gaseous Zr(MeCp)2Me(OMe)⁺, doublet, cation of: methoxo(methyl)bis(methylcyclopentadienyl)zirconium / ωB97X-D3(BJ) / MeCp-Zr-O angle: 110 degrees